First-principles data

BaAg3Sb2 [C2/m] / HSE06 hybrid DFT / DOS near EF (about ±0.4 eV): 0.189 states/eV per atom